Calculated properties

HSE06 predicts that the point defect Vac_Te^{0} (site 1 of 3) in ordered PbSe0.375Te0.625 (P2/m) (32-atom cell, from the pure elements) (remark: doubtful: it includes the strain energy of another functional's geometry) has an E_form of 2.37 eV.
MACE-MPA-0 (machine-learned potential) gives a neutral Li interstitial in Hf2Pt2InSb (Fdd2) (24-atom cell, from the pure elements) an E_form of -0.31 eV.
PBEsol gives a neutral Cs vacancy in CsCu4S3 (P4/mmm) (32-atom cell, from the pure elements) an E_form of 2.35 eV.
r²SCAN gives the point defect Vac_Pd^{0} (next to 3 Cu, 2 In and 7 Pd) in InCuPd4 (C2/m) (36-atom cell, from the pure elements) an E_form of 1.18 eV.
LDA gives the point defect Vac_Ge^{0} (site 1 of 7) in SnGe13 (Imm2) (28-atom cell, Ge-rich) an E_form of 1.79 eV.
PBEsol predicts that the point defect Vac_Mn^{0} in Ni5PtMn2 (Pbam) (32-atom cell, from the pure elements) has an E_form of 2.23 eV.
r²SCAN predicts that the point defect Vac_In^{0} in InMnHfS3 (Cmcm) (36-atom cell, from the pure elements) (remark: not the ground state) has an E_form of -0.37 eV.
MACE-MPA-0 (machine-learned potential) gives a neutral Pd vacancy (next to 10 Pd and 2 Ta) in TaPd7 (C2/m) (32-atom cell, Pd-rich) an E_form of 1.82 eV.
WC gives the point defect Vac_Zn^{0} in ZnRb2Ge (Cmcm) (32-atom cell, from the pure elements) (remark: doubtful: it includes the strain energy of another functional's geometry) an E_form of 1.32 eV.
r2SCAN+D3(BJ)-ATM predicts that a neutral Ti vacancy (11-fold site) in Ti3Bi (C2) (32-atom cell, Ti-rich) (remark: doubtful: it includes the strain energy of another functional's geometry) has an E_form of 2.05 eV.
PBEsol predicts that the point defect Vac_Au^{0} (2-fold site) in AuScOSe (P21) (32-atom cell, from the pure elements) has an E_form of 0.54 eV.
PBEsol predicts that the point defect Vac_P^{0} in Ba5SbP2 (Fmmm) (32-atom cell, from the pure elements) has an E_form of 3.15 eV.
AM05 gives the point defect Vac_B^{0} (site 2 of 2) in ordered In0.5Al1.5BP3 (P1) (24-atom cell, from the pure elements) (remark: doubtful: it includes the strain energy of another functional's geometry) an E_form of 0.70 eV.
MACE-MPA-0 (machine-learned potential) predicts that a neutral Ga-on-Al antisite (site 2 of 5) in GaAl5As3Sb3 (Cm) (24-atom cell, from the pure elements) has an E_form of -0.02 eV.
r²SCAN predicts that a neutral Fe vacancy in FeAl2 (Fddd) (48-atom cell, Fe-rich) has an E_form of 1.98 eV.
HSE06 predicts that the point defect Vac_Si^{0} (site 7 of 7) in ordered Ge1.5Si3.5C (P3m1) (48-atom cell, from the pure elements) (remark: doubtful: it includes the strain energy of another functional's geometry) has an E_form of 3.67 eV.